First-principles data

As2 Ca4 Se1 (P-6m2)
functional: rVV10
remark: doubtful: it includes the strain energy of another functional's geometry
enthalpy of formation: -1.1 eV per atom

Nb1 Si2 W1 (Pmc21)
functional: DFT-PBEsol
enthalpy of formation: -0.3 eV per atom

O1 Sn1 (Cmce)
functional: SCAN
remark: doubtful: it includes the strain energy of another functional's geometry
enthalpy of formation: -1.2 eV per atom
measured: O1 Sn1 (tetragonal, P4/nmm): formation enthalpy -286 kJ/mol

KTaO2S (P4mm)
functional: PW91
remark: doubtful: it includes the strain energy of another functional's geometry
enthalpy of formation: -2.1 eV per atom

Pb1 S2 Zn1 (P3m1)
functional: SevenNet-0 (machine-learned potential)
remark: doubtful: it includes the strain energy of another functional's geometry
enthalpy of formation: -0.5 eV per atom

La1 Mn1 Si3 (P63/mmc)
functional: DFT-PBE
enthalpy of formation: -0.5 eV per atom

Cd4 S5 Zn1 (Imm2)
functional: DFT (LDA)
remark: doubtful: it includes the strain energy of another functional's geometry
enthalpy of formation: -0.7 eV per atom

Mo1 Pt1 Si1 (I4mm)
functional: WC
remark: doubtful: it includes the strain energy of another functional's geometry
enthalpy of formation: -0.3 eV per atom